DFT results

rev-vdW-DF2 predicts that In4AsP2Te (Cmmm) (remark: without LO-TO splitting) has a maximum zone-center phonon frequency (no LO-TO splitting) of 186 1/cm.

MS1 predicts that triclinic Si4S7O (P1) (remark: doubtful: it includes the strain energy of another functional's geometry) has a formation energy per atom of -0.85 eV atom⁻¹.